Within r2SCAN+rVV10 with HSE06 band edges, the Fm-3m RbF (100)/I4/mmm Rb$_2$HgO$_2$ (001) interface is found to have a valence band offset E$_v$(RbF) − E$_v$(Rb$_2$HgO$_2$) of -2.69 eV and a conduction band offset E$_c$(RbF) − E$_c$(Rb$_2$HgO$_2$) of 1.66 eV. Within r2SCAN+rVV10 with HSE06 band edges, the R-3c Al$_2$O$_3$ (01-12)/P4$_2$/mnm MgTa$_2$O$_6$ (101) interface is found to have a valence band offset E$_v$(Al$_2$O$_3$) − E$_v$(MgTa$_2$O$_6$) of -1.67 eV and a conduction band offset E$_c$(Al$_2$O$_3$) − E$_c$(MgTa$_2$O$_6$) of 2.08 eV. Fd-3m Y2Ti2O7(110) on Fd-3m Ge(110) was studied in r2SCAN+rVV10 with HSE06 band edges, where its valence band offset E$_v$(Y$_2$Ti$_2$O$_7$) − E$_v$(Ge) equals -3.68 eV and its conduction band offset E$_c$(Y$_2$Ti$_2$O$_7$) − E$_c$(Ge) equals 0.151 eV. the Fm-3m CaSe (100)/Pm-3m RbGeI$_3$ (110) interface, lattice match 2 was studied in r2SCAN+rVV10 with HSE06 band edges, where its valence band offset E$_v$(CaSe) − E$_v$(RbGeI$_3$) equals -0.234 eV and its conduction band offset E$_c$(CaSe) − E$_c$(RbGeI$_3$) equals 2.25 eV. Within r2SCAN+rVV10 with HSE06 band edges, Cmce LaOS(201) on Fm-3m MgO(100) is found to have a valence band offset E$_v$(LaOS) − E$_v$(MgO) of 1.67 eV and a conduction band offset E$_c$(LaOS) − E$_c$(MgO) of -2.51 eV. the Fm-3m RbF (100)/Fm-3m Na$_2$S (111) interface was studied in r2SCAN+rVV10 with HSE06 band edges, where its valence band offset E$_v$(RbF) − E$_v$(Na$_2$S) equals -3.79 eV and its conduction band offset E$_c$(RbF) − E$_c$(Na$_2$S) equals 0.363 eV. the P2$_1$ HfZrO$_4$ (001) [ferroelectric hafnia (100)]/P-3m1 Ge$_2$Sb$_2$Te$_5$ (0001) interface was studied in r2SCAN+rVV10 with HSE06 band edges, where its valence band offset E$_v$(HfZrO$_4$) − E$_v$(Ge$_2$Sb$_2$Te$_5$) equals -4.01 eV and its conduction band offset E$_c$(HfZrO$_4$) − E$_c$(Ge$_2$Sb$_2$Te$_5$) equals 1.38 eV. the Fm-3m Li$_2$Te (111)/F-43m CdTe (111)A interface, lattice match 3 was studied in r2SCAN+rVV10 with HSE06 band edges, where its valence band offset E$_v$(Li$_2$Te) − E$_v$(CdTe) equals -0.618 eV and its conduction band offset E$_c$(Li$_2$Te) − E$_c$(CdTe) equals 1.01 eV. Within r2SCAN+rVV10 with HSE06 band edges, the P4$_2$/nmc HfO$_2$ (001)/Fd-3m Si (100) interface is found to have a valence band offset E$_v$(HfO$_2$) − E$_v$(Si) of -4.35 eV and a conduction band offset E$_c$(HfO$_2$) − E$_c$(Si) of 0.839 eV. Experiment gives the interface of Si with HfO2 a valence band offset of 3.1 eV (Si's edge is the higher, film, XPS) and a conduction band offset of 2 eV (in size, film, internal photoemission). Within r2SCAN+rVV10 with HSE06 band edges, the Fm-3m RbCl (110)/R-3m RbTmO$_2$ (0001) interface (remark: 4f levels left out) is found to have a valence band offset E$_v$(RbCl) − E$_v$(RbTmO$_2$) of -4.54 eV and a conduction band offset E$_c$(RbCl) − E$_c$(RbTmO$_2$) of -3.36 eV. Within r2SCAN+rVV10 with HSE06 band edges, R-3m KLaO2(10-14) on Pnna GeAsSe(001) is found to have a valence band offset E$_v$(KLaO$_2$) − E$_v$(GeAsSe) of 0.905 eV and a conduction band offset E$_c$(KLaO$_2$) − E$_c$(GeAsSe) of 3.76 eV. the P6$_3$/mmc Li$_3$P (10-10)/P6$_3$/mmc Na$_3$P (0001) interface, lattice match 2 was studied in r2SCAN+rVV10 with HSE06 band edges, where its valence band offset E$_v$(Li$_3$P) − E$_v$(Na$_3$P) equals -0.229 eV and its conduction band offset E$_c$(Li$_3$P) − E$_c$(Na$_3$P) equals -0.101 eV.